| Formula | Space group | Method | Result | measured |
|---|---|---|---|---|
| pyrochlore lanthanum hafnate | Fd-3m, No. 227 | Boltzmann equation in r2SCAN | off-diagonal fraction κOD/κL at room temperature (BTE, r2SCAN) 21.00 %; max/min LTC anisotropy at room temperature (DFT-r2SCAN + BTE) 1.00; 300 K lattice thermal conductivity (LTC) in the lowest-κ direction from r2SCAN Boltzmann transport calculations 2.75 W/(m K); mean phonon Γ/ω at room temperature (r2SCAN BTE) 4.10 %; r2SCAN direction-averaged lattice thermal conductivity κL at room temperature 2.8 W/(m K) | - |
| cation-ordered wurtzite Zn3WN4 | - | Boltzmann equation in r2SCAN | off-diagonal fraction κOD/κL at room temperature (BTE, r2SCAN) 0.48 %; max/min LTC anisotropy at room temperature (DFT-r2SCAN + BTE) 1.25; lattice thermal conductivity along the least conductive direction at room temperature (r2SCAN) 33.2 W/(m K); mean phonon Γ/ω at room temperature (r2SCAN BTE) 0.57 %; isotropic average of the lattice thermal conductivity tensor at room temperature (Boltzmann transport, r2SCAN meta-GGA) 37.12 W/(m K) | - |
| SrZn2N2 | P-3m1, No. 164 | Boltzmann equation in r2SCAN | off-diagonal fraction κOD/κL at room temperature (BTE, r2SCAN) 2.77 %; max/min LTC anisotropy at room temperature (DFT-r2SCAN + BTE) 1.06; 300 K lattice thermal conductivity (LTC) in the lowest-κ direction from r2SCAN Boltzmann transport calculations 8.43 W/(m K); mean phonon Γ/ω at room temperature (r2SCAN BTE) 3.22 %; r2SCAN direction-averaged lattice thermal conductivity κL at room temperature 8.6 W/(m K) | - |
| CuHg2AlTe4 | Pmn2_1, No. 31 | Boltzmann equation in r2SCAN+rVV10 | off-diagonal fraction κOD/κL at room temperature (BTE, r2SCAN) 7.97 %; max/min LTC anisotropy at room temperature (DFT-r2SCAN + BTE) 1.61; 300 K lattice thermal conductivity (LTC) in the lowest-κ direction from r2SCAN Boltzmann transport calculations 0.83 W/(m K); mean phonon Γ/ω at room temperature (r2SCAN BTE) 4.56 %; isotropic average of the lattice thermal conductivity tensor at room temperature (Boltzmann transport, r2SCAN meta-GGA) 1.06 W/(m K) | - |
| gallium nitride | P4_2/mnm, No. 136 | Boltzmann equation in r2SCAN | off-diagonal fraction κOD/κL at room temperature (BTE, r2SCAN) 0.11 %; max/min LTC anisotropy at room temperature (DFT-r2SCAN + BTE) 1.37; 300 K lattice thermal conductivity (LTC) in the lowest-κ direction from r2SCAN Boltzmann transport calculations 134.07 W/(m K); mean phonon Γ/ω at room temperature (r2SCAN BTE) 0.55 %; isotropic average of the lattice thermal conductivity tensor at room temperature (Boltzmann transport, r2SCAN meta-GGA) 150.41 W/(m K); r²SCAN κl,avg at room temperature and grain size d = 20 nm 13.9 W/(m K) | GaN (wurtzite, P63mc): thermal conductivity = 2.25 W/(cm K), or 225 W/(m K) (300 K) |
| SnGe2O6 | P321 | Boltzmann equation in r2SCAN | off-diagonal fraction κOD/κL at room temperature (BTE, r2SCAN) 2.92 %; max/min LTC anisotropy at room temperature (DFT-r2SCAN + BTE) 1.07; lattice thermal conductivity along the least conductive direction at room temperature (r2SCAN) 18.0 W/(m K); mean phonon Γ/ω at room temperature (r2SCAN BTE) 0.88 %; isotropic average of the lattice thermal conductivity tensor at room temperature (Boltzmann transport, r2SCAN meta-GGA) 18.42 W/(m K) | - |
| ordered Tl2SiTe2.5Se0.5 | P-1, No. 2 | Boltzmann equation in r2SCAN+rVV10 | off-diagonal fraction κOD/κL at room temperature (BTE, r2SCAN) 42.00 %; max/min LTC anisotropy at room temperature (DFT-r2SCAN + BTE) 1.32; 300 K lattice thermal conductivity (LTC) in the lowest-κ direction from r2SCAN Boltzmann transport calculations 0.22 W/(m K); mean phonon Γ/ω at room temperature (r2SCAN BTE) 5.80 %; isotropic average of the lattice thermal conductivity tensor at room temperature (Boltzmann transport, r2SCAN meta-GGA) 0.26 W/(m K) | - |
| Cu2CdSnSe3S | Cm, No. 8 | Boltzmann equation in r2SCAN | off-diagonal fraction κOD/κL at room temperature (BTE, r2SCAN) 1.99 %; mean phonon Γ/ω at room temperature (r2SCAN BTE) 3.99 % | - |
| zirconium silicate | I4_1/amd, No. 141 | Boltzmann equation in r2SCAN | off-diagonal fraction κOD/κL at room temperature (BTE, r2SCAN) 2.00 %; max/min LTC anisotropy at room temperature (DFT-r2SCAN + BTE) 1.20; 300 K lattice thermal conductivity (LTC) in the lowest-κ direction from r2SCAN Boltzmann transport calculations 20.20 W/(m K); mean phonon Γ/ω at room temperature (r2SCAN BTE) 0.90 %; isotropic average of the lattice thermal conductivity tensor at room temperature (Boltzmann transport, r2SCAN meta-GGA) 21.52 W/(m K) | thermal conductivity = 6.1 W/(m K) (zircon, ceramic) |
| NbSeBr3 | P2/c, No. 13 | Boltzmann equation in r2SCAN+rVV10 | off-diagonal fraction κOD/κL at room temperature (BTE, r2SCAN) 9.00 %; max/min LTC anisotropy at room temperature (DFT-r2SCAN + BTE) 3.98; 300 K lattice thermal conductivity (LTC) in the lowest-κ direction from r2SCAN Boltzmann transport calculations 0.41 W/(m K); mean phonon Γ/ω at room temperature (r2SCAN BTE) 2.30 %; isotropic average of the lattice thermal conductivity tensor at room temperature (Boltzmann transport, r2SCAN meta-GGA) 0.93 W/(m K) | - |
| B8 aluminum arsenide | - | Boltzmann equation in r2SCAN | off-diagonal fraction κOD/κL at room temperature (BTE, r2SCAN) 5.53 %; mean phonon Γ/ω at room temperature (r2SCAN BTE) 4.62 % | - |
| GaSi2Se | P-3m1, No. 164 | Boltzmann equation in r2SCAN+rVV10 | off-diagonal fraction κOD/κL at room temperature (BTE, r2SCAN) 0.34 %; r2SCAN+rVV10 anisotropy ratio (max/min) of the lattice thermal conductivity at room temperature 20.1; 300 K lattice thermal conductivity (LTC) in the lowest-κ direction from r2SCAN Boltzmann transport calculations 1.85 W/(m K); r2SCAN+vdW average phonon linewidth-to-frequency ratio at room temperature 0.6 %; isotropic average of the lattice thermal conductivity tensor at room temperature (Boltzmann transport, r2SCAN meta-GGA) 25.44 W/(m K) | - |
| Ca3Si8P14 | P2_1/c, No. 14 | Boltzmann equation in r2SCAN | off-diagonal fraction κOD/κL at room temperature (BTE, r2SCAN) 11.74 %; max/min LTC anisotropy at room temperature (DFT-r2SCAN + BTE) 1.69; 300 K lattice thermal conductivity (LTC) in the lowest-κ direction from r2SCAN Boltzmann transport calculations 2.24 W/(m K); mean phonon Γ/ω at room temperature (r2SCAN BTE) 1.07 %; r2SCAN direction-averaged lattice thermal conductivity κL at room temperature 2.93 W/(m K) | - |
| α-germanium telluride | R3m, No. 160 | Boltzmann equation in r2SCAN+rVV10 | off-diagonal fraction κOD/κL at room temperature (BTE, r2SCAN) 1.92 %; max/min LTC anisotropy at room temperature (DFT-r2SCAN + BTE) 1.66; 300 K lattice thermal conductivity (LTC) in the lowest-κ direction from r2SCAN Boltzmann transport calculations 2.77 W/(m K); mean phonon Γ/ω at room temperature (r2SCAN BTE) 1.54 %; r²SCAN+rVV10 κl,avg at room temperature 3.99 W/(m K) | thermal conductivity = 7 W/(m K) (300 K) |
| wurtzite CdS | P63mc | Boltzmann equation in r2SCAN+rVV10 | off-diagonal fraction κOD/κL at room temperature (BTE, r2SCAN) 0.00 %; max/min LTC anisotropy at room temperature (DFT-r2SCAN + BTE) 1.08; 300 K lattice thermal conductivity (LTC) in the lowest-κ direction from r2SCAN Boltzmann transport calculations 10.42 W/(m K); mean phonon Γ/ω at room temperature (r2SCAN BTE) 0.90 %; r²SCAN+rVV10 κl,avg at room temperature 10.7 W/(m K) | thermal conductivity = 0.2 W/(cm K) (300 K) |
| ScGa3HO5 | C2/m, No. 12 | Boltzmann equation in r2SCAN | off-diagonal fraction κOD/κL at room temperature (BTE, r2SCAN) 7.54 %; lattice thermal conductivity anisotropy κ_max/κ_min at room temperature (r2SCAN) 4.6; lattice thermal conductivity along the least conductive direction at room temperature (r2SCAN) 2.39 W/(m K); mean relative phonon linewidth at room temperature (r2SCAN) 1.9 %; isotropic average of the lattice thermal conductivity tensor at room temperature (Boltzmann transport, r2SCAN meta-GGA) 5.67 W/(m K) | - |
| Cu2ZnSiTe3S | Cm, No. 8 | Boltzmann equation in r2SCAN | off-diagonal fraction κOD/κL at room temperature (BTE, r2SCAN) 1.17 %; max/min LTC anisotropy at room temperature (DFT-r2SCAN + BTE) 1.17; 300 K lattice thermal conductivity (LTC) in the lowest-κ direction from r2SCAN Boltzmann transport calculations 5.55 W/(m K); mean phonon Γ/ω at room temperature (r2SCAN BTE) 1.68 %; r2SCAN direction-averaged lattice thermal conductivity κL at room temperature 6.05 W/(m K) | - |
| Bi2TeS2 | R3m, No. 160 | Boltzmann equation in r2SCAN+rVV10 | off-diagonal fraction κOD/κL at room temperature (BTE, r2SCAN) 10.00 %; max/min LTC anisotropy at room temperature (DFT-r2SCAN + BTE) 2.57; 300 K lattice thermal conductivity (LTC) in the lowest-κ direction from r2SCAN Boltzmann transport calculations 0.82 W/(m K); mean phonon Γ/ω at room temperature (r2SCAN BTE) 4.60 %; r²SCAN+rVV10 κl,avg at room temperature 1.7 W/(m K) | - |
| BeGaBO4 | I2_12_12_1, No. 24 | Boltzmann equation in r2SCAN | off-diagonal fraction κOD/κL at room temperature (BTE, r2SCAN) 1.00 %; max/min LTC anisotropy at room temperature (DFT-r2SCAN + BTE) 1.17; 300 K lattice thermal conductivity (LTC) in the lowest-κ direction from r2SCAN Boltzmann transport calculations 29.43 W/(m K); mean phonon Γ/ω at room temperature (r2SCAN BTE) 0.59 %; isotropic average of the lattice thermal conductivity tensor at room temperature (Boltzmann transport, r2SCAN meta-GGA) 31.93 W/(m K) | - |
| Sr2Mg2Sb3 | C2/m, No. 12 | Boltzmann equation in r2SCAN+rVV10 | off-diagonal fraction κOD/κL at room temperature (BTE, r2SCAN) 5.79 %; max/min LTC anisotropy at room temperature (DFT-r2SCAN + BTE) 1.51; 300 K lattice thermal conductivity (LTC) in the lowest-κ direction from r2SCAN Boltzmann transport calculations 1.74 W/(m K); mean phonon Γ/ω at room temperature (r2SCAN BTE) 1.27 %; isotropic average of the lattice thermal conductivity tensor at room temperature (Boltzmann transport, r2SCAN meta-GGA) 2.18 W/(m K) | - |
| NaTaO2 | P2_1/m, No. 11 | Boltzmann equation in r2SCAN | off-diagonal fraction κOD/κL at room temperature (BTE, r2SCAN) 1.00 %; max/min LTC anisotropy at room temperature (DFT-r2SCAN + BTE) 4.97; 300 K lattice thermal conductivity (LTC) in the lowest-κ direction from r2SCAN Boltzmann transport calculations 5.63 W/(m K); mean phonon Γ/ω at room temperature (r2SCAN BTE) 1.30 %; r2SCAN direction-averaged lattice thermal conductivity κL at room temperature 17.3 W/(m K) | - |
| Mn3GeO8 | Pmmm | Boltzmann equation in r2SCAN | off-diagonal fraction κOD/κL at room temperature (BTE, r2SCAN) 0.98 %; mean phonon Γ/ω at room temperature (r2SCAN BTE) 0.76 % | - |
| BeGa2O4 | Pnma, No. 62 | Boltzmann equation in r2SCAN | off-diagonal fraction κOD/κL at room temperature (BTE, r2SCAN) 5.02 %; max/min LTC anisotropy at room temperature (DFT-r2SCAN + BTE) 1.94; 300 K lattice thermal conductivity (LTC) in the lowest-κ direction from r2SCAN Boltzmann transport calculations 7.22 W/(m K); mean phonon Γ/ω at room temperature (r2SCAN BTE) 1.57 %; isotropic average of the lattice thermal conductivity tensor at room temperature (Boltzmann transport, r2SCAN meta-GGA) 10.71 W/(m K) | - |
| Zn2AlTaN4 | Pc, No. 7 | Boltzmann equation in r2SCAN | off-diagonal fraction κOD/κL at room temperature (BTE, r2SCAN) 0.42 %; max/min LTC anisotropy at room temperature (DFT-r2SCAN + BTE) 1.02; 300 K lattice thermal conductivity (LTC) in the lowest-κ direction from r2SCAN Boltzmann transport calculations 39.24 W/(m K); mean phonon Γ/ω at room temperature (r2SCAN BTE) 1.01 %; r2SCAN direction-averaged lattice thermal conductivity κL at room temperature 39.8 W/(m K) | - |